Calculated properties

compound, symmetry, system, method, remark, result
rock-salt MgO, -, "zirconium on the magnesium site (Zr_Mg), charge 0, spin 1, about D4h symmetry, nucleus: O with 6 Mg at 2.10 to 2.11 Å, 3.64 Å from the atom with the most spin, mean of 8 alike", HSE, -, ¹⁷O HFC principal value Aii (lowest in magnitude) 0.00 MHz; ¹⁷O principal hyperfine coupling constant (middle by magnitude) -0.06 MHz; ¹⁷O principal hyperfine coupling constant (largest in magnitude) -0.78 MHz; A_iso^core(¹⁷O) 0.04 MHz
gaseous ZrF2(OH)2, -, name: difluorodihydroxozirconium, G0W0@ωB97X-D3(BJ)//ωB97X-D3(BJ), not checked against measurements, "EB of occupied level 7 (numbered from the HOMO, degenerate levels grouped) 30.7 eV; EB of occupied level 8 (numbered from the HOMO, degenerate levels grouped) 34.8 eV; EB of occupied level 9 (numbered from the HOMO, degenerate levels grouped) 39.1 eV; EB of occupied level 10 (numbered from the HOMO, degenerate levels grouped) 39.6 eV"
amorphous In-Ga-Zn oxide (In:Ga:Zn = 3:2:1), -, "O atom (bonded to 2 In and 1 Ga at 1.82 to 2.14 Å), defect-free, quenched sample 3", r²SCAN, such values missed their lab check; a learned potential made the glass, NQCC C_Q for ¹⁷O -4.15 MHz; EFG tensor asymmetry 0.87
Mo, Im-3m, "B-N pair (interstitial B and interstitial N), 108-site cell, pair separation 2.86 Å, 2 common host neighbours, B with 6 and N with 6 Mo neighbours", RPBE on rescaled r2SCAN geometries, "not checked against measurements; the interaction reaches far, so further shells and periodic images may matter", Eb (positive if bound) 0.351 eV
gas-phase protolysis ScCp2Cl + N2H4 → Sc(NH2NH)CpCl + CpH, -, -, transition-state theory with Eckart tunneling on PBE0-D3(BJ)//ωB97X-D3(BJ), the same calculation in ωB97M-V missed its lab check on rates, common logarithm of the high-pressure limiting rate coefficient in cm³ molecule⁻¹ s⁻¹ at 100 °C -21.1; common logarithm of the high-pressure limiting rate coefficient in cm³ molecule⁻¹ s⁻¹ at 200 °C -19.8; common logarithm of the high-pressure limiting rate coefficient in cm³ molecule⁻¹ s⁻¹ at 300 °C -18.9; common logarithm of the high-pressure limiting rate coefficient in cm³ molecule⁻¹ s⁻¹ at 400 °C -18.3
diamond cubic Si, Fd-3m, "oxygen–tellurium complex (O_i–Te_Si), charge +1, spin 1/2, about Cs symmetry, nucleus: Si with 4 Si at 2.35 to 2.36 Å, 5.75 Å from the atom with the most spin, mean of 2 alike, the lower in isotropic coupling's size of 2 such", r2SCAN on HSE06 geometries, probably depends on the cell's size; the isotropic part lacks core polarization, isotropic HFCC of ²⁹Si -18.7 MHz; ²⁹Si dipolar hyperfine coupling T (A∥ = a_iso + 2T) -0.58 MHz
gaseous MoCl2(NCMe), -, name: (acetonitrile)dichloromolybdenum, binary-encounter-Bethe (BEB) theory on Hartree-Fock orbitals with an ωB97M-V threshold, not checked against measurements, total cross section for ionization by electron impact at 10 eV 0.109 Å²
reaction Si2H6* → 2 SiH3* on Si-terminated IrSi(011) (axes b < a < c) precovered with 4.4 PF3 per nm², -, A = 1.57 nm², harmonic transition-state theory on r2SCAN+rVV10//rev-vdW-DF2, "the same calculation in rev-vdW-DF2 missed its lab check on clean surfaces' barriers; only an estimate, as no saddle converged; further bonds break past the saddle", "lg(k_fwd/s⁻¹) at 200 °C -2.0; lg(k_fwd/s⁻¹) at 300 °C 0.1; lg(k_fwd/s⁻¹) at 400 °C 1.7; log10 of the reactive sticking probability at 300 °C, assuming no blocking by the layer -12.3"